Computed values

Compound, Space group, Functional, Plasma frequency [eV], √⟨v_F²⟩ [×10⁵ m/s], ρλ [×10⁻¹⁶ Ω m²], Smallest principal plasma frequency [eV], Largest principal plasma frequency [eV], Resistivity–mean free path product along the best axis [×10⁻¹⁶ Ω m²]
BaLaNi2Ge4, "Amm2, orthorhombic", DFT-r2SCAN, 4.16, 5.37, 15.8, 2.86, 4.97, 10.9
TiNb2Mo, "P4/mmm, tetragonal", DFT-r2SCAN, 5.24, 3.80, 7.43, 4.13, 5.72, 6.26
Mg2Pd9Zn, "P4/mmm, tetragonal", DFT-r2SCAN, 5.14, 3.99, 9.24, 4.83, 5.29, 8.93
Ag3Zn, "P63/mmc, hexagonal", DFT-r2SCAN, 7.96, 12.2, 10.1, 7.41, 8.95, 8.22
MnGaGe, "I4/mmm, tetragonal", DFT-r2SCAN, 5.02, 5.26, 12.0, 4.70, 5.17, 11.3
YZnSn2, "P4/nmm, tetragonal", DFT-r2SCAN, 5.19, 8.01, 15.7, 3.90, 5.72, 13.4
Ti2PdN, "P63/mmc, hexagonal", DFT-r2SCAN, 3.98, 3.08, 10.7, 3.63, 4.15, 9.71
K3Ca2PdO6, "C2/m, monoclinic", DFT-r2SCAN, 0.89, 0.83, 54.7, 0.77, 0.98, 45.9